Calculated properties

HSE06@PBE gives cubic BiAgKCsBr6 [F-43m] a theoretical band-gap energy of 2.04 eV.